Calculated properties

Crystal & System & Theory & Remark & Atomic s spin population ρ$_{s}$ in the PAW sphere [electrons] & p-orbital spin population in the atom's PAW sphere [electrons] & d component of the site-projected spin magnetisation (PAW sphere) [electrons] \\
\hline
InGaZnO$_{4}$ (amorphous, low density, 5.53 g/cm³) & Zn atom (neighbours O at 1.94, 1.99, 2.01 and 2.02 Å; nearest metal Zn at 2.92 Å; 2.48 Å from the defect) at interstitial H (charge 0; as H on metal; nearest metals Zn at 1.8 Å, Zn at 1.8 Å, Zn at 2.5 Å, Zn at 2.6 Å and Ga at 2.8 Å) & LAK on r²SCAN geometries & a learned potential made the glass; the structure isn't a minimum in HSE06; this form is never the stable one in HSE06 & -0.002 & -0.002 & 0.004 \\